Simulation summary

a-HfO2/a-SiO2 stack, Hf atom (bonded to 6 O at 1.92 to 2.58 Å; 2.2 Å from the defect's centre; 4.7 Å into the amorphous HfO2 from the other interface) at an O vacancy (charge +2; 5.5 Å into the amorphous HfO2 from the interface) in a stack by HSE06 ΔSCF (remark: atoms' shifts narrowly missed their lab check; one small model of the interface; the frozen core made Hf's shifts 21% too large in test molecules) -> change in the same atom's Hf 4f binding energy on introducing the defect 0.66 eV